First-principles data

[SevenNet-l3i5 (machine-learned potential)] Hg2GaAlO4 [P-3m1]: elastic constant C44 = 10.36 GPa
[DFT (r2SCAN)] Si5C7 [Cm], +1% (010) biaxial strain: density of electronic states g(E) within roughly 0.4 eV on either side of the Fermi level = 0.089 states/eV per atom, strain-induced change in total energy = 2.670 meV/atom, average in-plane stress (tensile positive) = 3.878 GPa